## PtAl2 in Fm-3m, cubic fluorite, constant equitriaxial tension of 2 GPa plus stretching along [100], other σ components relaxed, Δσ and Δε taken from the equitriaxial state
r²SCAN results
remark: past the first instability in r2SCAN
ΔV/V0 at 40% tensile strain: 12.2 %
ΔV/V0 at 42.5% tensile strain: 13.5 %
ΔV/V0 at 45% tensile strain: 14.8 %
ΔV/V0 at 47.5% tensile strain: 16.2 %
ΔV/V0 at 50% tensile strain: 17.5 %
ΔV/V0 at 52.5% tensile strain: 18.9 %